Simulation summary

compound; space group; method; shear modulus [GPa]; E-modulus [GPa]; Poisson's ratio (μ); density ρ [g cm⁻³]; bulk modulus (K) [GPa]; universal anisotropy
ScRuSi (scandium ruthenium silicide); Pnma, no. 62; r²SCAN; 57.6; 155; 0.34; 6.04; 162; 0.63